Simulation summary

We ran r²SCAN on B1 Pt3 Y1 [P21/m] and found that its ħω_p (intraband, unscreened) is 3.37 eV, its lowest bare plasma energy over all polarisations is 2.18 eV, its plasmonic quality factor −ε_1/ε_2 at 633 nm is 0.01, its absorptance averaged over the solar spectrum in the opaque limit is 44 %, its daylight transmission at 10 nm thickness is 25 % and its hyperbolic bandwidth is 0.00 eV.
When Hf2 Re1 Rh1 [Fm-3m] is calculated with r²SCAN, the ħω_p (intraband, unscreened) is 3.04 eV, the lowest-energy plasmon is 14.04 eV, the plasmonic quality factor −ε_1/ε_2 at 633 nm is 0.07, the absorptance averaged over the solar spectrum in the opaque limit is 43 %, the daylight transmission at 10 nm thickness is 24 % and the average interband ε₂ between 800 and 2500 nm is 44.
We ran r²SCAN on Si1 Ti5 [R32] and found that its ħω_p (intraband, unscreened) is 2.63 eV, its lowest bare plasma energy over all polarisations is 2.24 eV, its lowest-energy plasmon is 17.50 eV, its absorptance averaged over the solar spectrum in the opaque limit is 41 %, its daylight transmission at 10 nm thickness is 16 % and its hyperbolic bandwidth is 0.00 eV.
We ran r²SCAN on Ag1 In3 La1 Pt2 Y2 [Amm2] and found that its ħω_p (intraband, unscreened) is 3.57 eV, its lowest bare plasma energy over all polarisations is 2.45 eV, its lowest-energy plasmon is 12.06 eV, its plasmonic quality factor −ε_1/ε_2 at 633 nm is 0.14, its absorptance averaged over the solar spectrum in the opaque limit is 43 % and its daylight transmission at 10 nm thickness is 27 %.
We ran r²SCAN on Cu2 Sc1 Zn9 [P6/mmm] and found that its ħω_p (intraband, unscreened) is 5.71 eV, its lowest bare plasma energy over all polarisations is 5.14 eV, its lowest-energy plasmon is 12.21 eV, its plasmonic quality factor −ε_1/ε_2 at 633 nm is 0.40, its absorptance averaged over the solar spectrum in the opaque limit is 30 % and its daylight transmission at 10 nm thickness is 16 %.
We ran r²SCAN on CaRhZn4 [F-43m] and found that its ħω_p (intraband, unscreened) is 4.19 eV, its lowest-energy plasmon is 12.82 eV, its absorptance averaged over the solar spectrum in the opaque limit is 47 %, its daylight transmission at 10 nm thickness is 17 % and its average interband ε₂ between 800 and 2500 nm is 13.
We ran r²SCAN on Hf3 Ru1 [Immm] and found that its ħω_p (intraband, unscreened) is 4.04 eV, its lowest bare plasma energy over all polarisations is 3.74 eV, its lowest-energy plasmon is 19.38 eV, its absorptance averaged over the solar spectrum in the opaque limit is 43 %, its daylight transmission at 10 nm thickness is 20 % and its hyperbolic bandwidth is 0.00 eV.
When Mo1 Rh3 V1 [C2/c] is calculated with r²SCAN, the ħω_p (intraband, unscreened) is 5.01 eV, the lowest bare plasma energy over all polarisations is 3.90 eV, the lowest-energy plasmon is 9.85 eV, the plasmonic quality factor −ε_1/ε_2 at 633 nm is 0.11, the absorptance averaged over the solar spectrum in the opaque limit is 31 % and the daylight transmission at 10 nm thickness is 8 %.
We ran r²SCAN on Ca2 Si1 Zn5 [Cmcm] and found that its ħω_p (intraband, unscreened) is 3.77 eV, its lowest bare plasma energy over all polarisations is 3.18 eV, its lowest-energy plasmon is 12.67 eV, its plasmonic quality factor −ε_1/ε_2 at 633 nm is 0.15, its absorptance averaged over the solar spectrum in the opaque limit is 36 % and its daylight transmission at 10 nm thickness is 25 %.
When Pd6 Sb1 Zr1 [P4/mmm] is calculated with r²SCAN, the ħω_p (intraband, unscreened) is 3.39 eV, the lowest bare plasma energy over all polarisations is 2.96 eV, the absorptance averaged over the solar spectrum in the opaque limit is 43 %, the daylight transmission at 10 nm thickness is 14 %, the hyperbolic bandwidth is 0.00 eV and the average interband ε₂ between 800 and 2500 nm is 30.
When Au1 Cu1 Hf2 [P4mm] is calculated with r²SCAN, the ħω_p (intraband, unscreened) is 4.48 eV, the lowest bare plasma energy over all polarisations is 3.69 eV, the lowest-energy plasmon is 13.02 eV, the absorptance averaged over the solar spectrum in the opaque limit is 47 %, the daylight transmission at 10 nm thickness is 19 % and the hyperbolic bandwidth is 0.00 eV.
We ran r²SCAN on Mn3Sn [Fm-3m] and found that its ħω_p (intraband, unscreened) is 3.21 eV, its lowest-energy plasmon is 14.30 eV, its absorptance averaged over the solar spectrum in the opaque limit is 50 %, its daylight transmission at 10 nm thickness is 32 % and its average interband ε₂ between 800 and 2500 nm is 26.
When S5 Y6 Zn1 [C2/m] is calculated with r²SCAN, the ħω_p (intraband, unscreened) is 3.34 eV, the lowest bare plasma energy over all polarisations is 3.26 eV, the lowest-energy plasmon is 15.48 eV, the plasmonic quality factor −ε_1/ε_2 at 633 nm is 0.40, the absorptance averaged over the solar spectrum in the opaque limit is 48 % and the daylight transmission at 10 nm thickness is 47 %.
When Bi3 Ca1 Rh1 [Amm2] is calculated with r2SCAN+rVV10, the ħω_p (intraband, unscreened) is 3.94 eV, the lowest bare plasma energy over all polarisations is 3.59 eV, the lowest-energy plasmon is 14.41 eV, the plasmonic quality factor −ε_1/ε_2 at 633 nm is 0.31, the absorptance averaged over the solar spectrum in the opaque limit is 40 % and the daylight transmission at 10 nm thickness is 26 %.
We ran r²SCAN on Ir3 Rh3 V2 [Amm2] and found that its ħω_p (intraband, unscreened) is 4.85 eV, its lowest bare plasma energy over all polarisations is 4.71 eV, its absorptance averaged over the solar spectrum in the opaque limit is 33 %, its daylight transmission at 10 nm thickness is 6 %, its hyperbolic bandwidth is 0.00 eV and its average interband ε₂ between 800 and 2500 nm is 47.
We ran r²SCAN on Sr2Ag15Zn2 [R-3m] and found that its ħω_p (intraband, unscreened) is 5.10 eV, its lowest bare plasma energy over all polarisations is 4.66 eV, its lowest-energy plasmon is 7.23 eV, its plasmonic quality factor −ε_1/ε_2 at 633 nm is 2.8, its absorptance averaged over the solar spectrum in the opaque limit is 16 % and its daylight transmission at 10 nm thickness is 45 %.